DFT results

When a free-standing 0.67 nm thick (110) film of Rh (space group Fm-3m) (5 atomic layers, with 9.8 F atoms/nm² adsorbed in an ordered layer on the top face, 300 K, current along [1-10]) is calculated with PBEsol on rescaled r²SCAN geometries (remark: not checked against measurements; functionals differ widely on its moments), the ballistic conductance per unit width at E − E_F = -0.2 eV is 11.5 G₀/nm, the ballistic conductance per unit width at E − E_F = -0.1 eV is 12.6 G₀/nm, the ballistic conductance per unit width at E − E_F = +0.1 eV is 13.9 G₀/nm and the ballistic conductance per unit width at E − E_F = +0.2 eV is 12.6 G₀/nm. We ran DFT-PBEsol on a single Au adatom on Al(111) (unreacted with the surface) (remark: the same calculation in r2SCAN+rVV10 missed its lab check) and found that its energy required to remove the adatom from the surface to vacuum as a free atom is 3.77 eV. When an O atom (bonded to 1 In and 2 Ga; 2.97 Å from the defect) at an O vacancy holding one H (charge -1; as H on metal; the missing O was bonded to 1 Ga and 2 Zn; nearest metals Ga at 1.8 Å, Zn at 2.1 Å, Zn at 2.6 Å, In at 2.9 Å and Ga at 3.1 Å) in amorphous InGaZnO4 of low density (5.53 g/cm³) is calculated with HSE06 on r²SCAN geometries (remark: such values missed their lab check; a learned potential made the glass; the structure isn't a minimum in HSE06; it may ionize in a larger cell; metals trap two of the electrons, and in HSE06 such forms are almost never as stable as charge +1; includes a lasting rearrangement of the glass), the C_Q(¹⁷O) is 6.19 MHz. When Nb(OH)₄⁺ → OH⁺ + Nb(OH)₃ (gas phase) is calculated with ωB97M-V//ωB97X-D3(BJ) (remark: not checked against measurements; a ground state's spin is unsure), the dissociation energy D_0 is 11.57 eV.